Simulation summary

When a Se substitutional on S in CsCu3S2 in P-3m1 (substitution level 1/12) is calculated with r²SCAN, the substitution energy is 0.36 eV.